formula, space group, system, method, volume [Å³ per atom]
orthorhombic Sn6S5Se, Amm2, -3% biaxial strain in the (001) plane, LDA, 22.1